Calculated properties

crystal  symmetry  method  formation energy [eV/atom]  expt.
ZnF2  Pbcn  r²SCAN  -2.59  ZnF2 (TiO2 type): formation enthalpy -764 kJ/mol
La3Rh2Ge3  Cmcm  r²SCAN  -0.93  -
Sr2FePdO6  P21/c  r²SCAN+U  -1.94  -
Pb4SnTeS4  R3m  r²SCANh  -0.56  -
Tb5SbTe5  C2/m  r²SCAN+rVV10  -1.64  -
SrO3  Aea2  r²SCAN+rVV10  -1.57  -
AgTaWO6  R3  r²SCAN+rVV10  -2.28  -
Li2SrSiSe4  I-42m  r²SCAN  -1.39  -
CoNi8  I4/mmm  r²SCAN  -0.01  -
Pb2AsI  R-3m  r²SCAN+rVV10  -0.37  -
CsCl-type CaHg  Pm-3m  r²SCAN  -0.61  formation enthalpy -114 kJ/mol (298 K, Knudsen effusion mass spectrometry)
Ca2YAu3  Cmcm  r²SCAN+rVV10  -0.84  -
Zr2BN  Cmcm  r²SCAN  -1.37  -
wurtzite-stannite Cu2CdSiSe4  -  r²SCAN+rVV10  -0.46  -
LaY3S6  R-3  r²SCAN+rVV10  -2.35  -
beta-Mg3As2  -  r²SCAN  -0.76  Mg3As2 (phase not stated): formation enthalpy -88.8 kcal/mol (298 K)
Ti3CoN  Cmcm  r²SCAN  -1.00  -
Cr8O21  P-1  r²SCAN+U  -1.69  formation enthalpy -4677.7 kJ/mol (298 K)
SrYSi4N7  P63mc  r²SCAN  -1.47  -
K3Ta12O31  Pm  r²SCAN  -2.97  -
ZrSe5  Cmcm  optB86b-vdW  -0.71  -
chalcopyrite LiInSe2  I-42d  r²SCAN  -1.05  -
Nb6GeC3  P21/m  r²SCAN  -0.50  -
CsLa2CuSe4  Cmcm  HSE  -1.80  -